{"compound": "ZrTiSi4", "space_group": "F222", "system": "(110) surface, 6.4 Å film", "method": "PBEsol", "density of electronic states g(E) within roughly 0.2 eV on either side of the Fermi level [states/eV per atom]": 0.573}
{"compound": "trigonal Sn3GeSe8", "space_group": "P-3m1, no. 164", "method": "PET-OMat-S+D3(BJ) (machine-learned potential)", "formation enthalpy [eV per atom]": -0.31}
{"compound": "ZrHf2Se4STe", "system": "sheet", "method": "PET-MAD-S 1.6 (machine-learned potential)", "mixing enthalpy ΔH_mix with respect to Hf2ZrS5Te and Hf2ZrSe5Te in the same 2D structure [meV/atom]": 3.078}
{"compound": "hexagonal MoNbS4", "space_group": "P-6m2, no. 187", "system": "N_S defect (next to 3 Nb), substitution level 1/16", "method": "GFN1-xTB (tight binding)", "remark": "doubtful: it relaxed to a cell whose proportions differ from the given one's by over 8%", "density of electronic states g(E) within roughly 0.4 eV on either side of the Fermi level [states/eV per atom]": 0.401}
{"compound": "rhombohedral Hf5GeN8", "space_group": "R-3m, no. 166", "method": "GLLB-SC", "calculated band gap [eV]": 1.95}
{"compound": "tetragonal Cd2SSe", "space_group": "P4/nmm, no. 129", "system": "As_S defect, substitution level 1/8", "method": "PET-OMat-S (machine-learned potential)", "remark": "doubtful: it includes the strain energy of another functional's geometry", "substitution energy E_sub [eV]": 1.73}
{"compound": "monoclinic AlIn2P2As", "space_group": "Cm, no. 8", "system": "(010) surface, 4.1 Å slab", "method": "PBEsol", "E_vac − E_CBM [eV]": 3.70}
{"compound": "orthorhombic TiHfZr2O8", "space_group": "Immm, no. 71", "method": "PBEsol", "density [g/cc]": 6.171, "average nearest-neighbor distance [Å]": 2.012, "unit-cell parameter a [Å]": 6.319, "b-axis lattice constant [Å]": 6.752, "unit-cell parameter c [Å]": 6.771, "mean Ti–neighbor distance (6 nearest neighbors) [Å]": 1.985}
{"compound": "InGaS3", "space_group": "R3c", "system": "(11-20) surface, 9.5 Å film", "method": "r2SCAN+D3(BJ)-ATM", "valence band maximum below the vacuum level [eV]": 6.78}
{"compound": "Ta2TiC3", "space_group": "P-3m1", "system": "B substituting for C (next to 3 Ta and 3 Ti), 1 in 12", "method": "PBE", "density of electronic states g(E) within roughly 0.4 eV on either side of the Fermi level [states/eV per atom]": 0.311}
{"compound": "CeS", "system": "(110) film, ca. 10 Å thick", "method": "HSEsol", "remark": "doubtful: this k-mesh is coarse for a metal", "workfunction [eV]": 2.65}
{"compound": "tetragonal Ni2LaGe2", "space_group": "I4/mmm, no. 139", "system": "(100) surface, 4.2 Å slab", "method": "r2SCAN", "workfunction [eV]": 3.88}
{"compound": "orthorhombic Al2CuMg", "space_group": "Cmcm, no. 63", "method": "r2SCAN", "density of electronic states g(E) within roughly 0.4 eV on either side of the Fermi level [states/eV per atom]": 0.248}
{"compound": "rhombohedral Bi2Te3", "space_group": "R-3m, no. 166", "system": "sheet, 3-layer", "method": "PET-OMAD-S+D3(BJ) (machine-learned potential)", "cleaving energy [J m-2]": 0.72}
{"compound": "orthorhombic Nb2TaCN2", "space_group": "Immm, no. 71", "method": "PBE", "formation enthalpy [eV per atom]": -0.87}
{"compound": "TaMo", "space_group": "R-3m", "system": "neutral Mo-on-Ta antisite (next to 2 Mo and 6 Ta), 32-atom cell", "method": "r2SCAN", "density of electronic states g(E) within roughly 0.4 eV on either side of the Fermi level [states/eV per atom]": 0.714}
{"compound": "LiTi2O4", "space_group": "Imm2", "system": "N substituting for O (site 3 of 4), 1 in 20", "method": "RPBE", "remark": "doubtful: it includes the strain energy of another functional's geometry", "substitution energy E_sub [eV]": 2.50}
{"compound": "rhombohedral InAlGa2O6", "space_group": "R3, no. 146", "system": "Cd_Ga defect (site 2 of 2), substitution level 1/8", "method": "r2SCAN", "remark": "doubtful: it includes the strain energy of another functional's geometry", "substitution energy E_sub [eV]": 4.08}
{"compound": "Mo4FeCoB4", "space_group": "P4/m", "system": "Ga substituting for B, 12.5% Ga", "method": "PBE", "density of electronic states g(E) within roughly 0.4 eV on either side of the Fermi level [states/eV per atom]": 0.655, "spin polarization near the Fermi level [%]": -11.32, "total magnetization of the cell [μB]": 4.17, "largest atomic spin magnetic moment [μB]": 1.937}
{"compound": "Mg6P3BrCl2", "space_group": "R32", "method": "PBEsol", "bulk modulus [GPa]": 49}
{"compound": "orthorhombic ZnMg3F8", "space_group": "Immm, no. 71", "method": "r2SCAN", "highest Γ-point phonon frequency of the simulation cell [1/cm]": 524.0, "MgF2–ZnF2 mixing energy (P42/mnm endmembers as reference) [meV/atom]": 1.328}
{"compound": "rhombohedral TaS2", "space_group": "R-3m, no. 166", "system": "sheet, 1L", "method": "PBE+D3(BJ)", "density of electronic states g(E) within roughly 0.2 eV on either side of the Fermi level [states/eV per atom]": 0.491}
{"compound": "Janus SnSSe", "space_group": "P3m1", "system": "sheet, 2 layers", "method": "r2SCAN+D3(BJ)", "remark": "doubtful", "E_vac − E_CBM [eV]": 5.10}
{"compound": "tetragonal NbAs", "space_group": "I4_1md, no. 109", "system": "(100) surface, 6.9 Å slab", "method": "HSE06", "remark": "doubtful: the step to a band edge, which was taken from another method's bands, may not hold here", "workfunction [eV]": 4.69}
{"compound": "monoclinic Cu2Co", "space_group": "C2/m, no. 12", "system": "(100) surface, 6.1 Å slab", "method": "r2SCAN", "remark": "doubtful: it includes the strain energy of another functional's geometry", "surface energy per unit area [J m-2]": 2.17}
{"compound": "monoclinic Mo3Ta2ZrC6", "space_group": "P2/m, no. 10", "method": "PBEsol", "mean Ta–neighbor distance (6 nearest neighbors) [Å]": 2.189}
{"compound": "monoclinic AlGaNP", "space_group": "Cm, no. 8", "system": "(010) surface, 8.7 Å slab", "method": "WC", "E_vac − E_CBM [eV]": 3.98}
{"compound": "trigonal AlGa2As3", "space_group": "P3m1, no. 156", "system": "Ga_Al^{0} defect, 24-site supercell, all Δμ = 0 relative to the elemental phases", "method": "vdW-DF", "remark": "doubtful: it includes the strain energy of another functional's geometry", "defect formation energy [eV]": 0.57}
{"compound": "Cd5S3SeTe", "space_group": "Cm", "system": "neutral Se-on-S antisite (site 2 of 3), 30-atom cell, from the pure elements", "method": "PBE+D3", "remark": "doubtful: it includes the strain energy of another functional's geometry", "defect formation energy [eV]": 0.20}
{"compound": "CuPt-ordered GaInSb2", "system": "(11-20) surface, 8.9 Å slab", "method": "PBEsol", "surface energy per unit area [J m-2]": 0.45}
{"compound": "cubic Nb4CN3", "space_group": "Pm-3m, no. 221", "method": "PET-OMat-S (machine-learned potential)", "VRH shear modulus G [GPa]": 112.9, "Young's modulus (Voigt–Reuss–Hill average) [GPa]": 297.9, "highest Γ-point phonon frequency of the simulation cell [1/cm]": 505.6}
{"compound": "rhombohedral RhRu", "space_group": "R-3m, no. 166", "system": "(11-20) surface, 5.3 Å slab", "method": "PBE", "density of electronic states g(E) within roughly 0.2 eV on either side of the Fermi level [states/eV per atom]": 1.620}